DFT results

compound & case & method & remark & ΔH(298 K) relative to separated reactants [kJ/mol] \\
\hline
reactant adduct in the vapor-phase ligand-exchange step AlH(CH$_{3}$)$_{2}$ + BH$_{3}$ → AlH$_{2}$(CH$_{3}$) + BH$_{2}$CH$_{3}$ & singlet & PBE0-D3(BJ)//ωB97X-D3(BJ) & not checked against measurements & -190.2 \\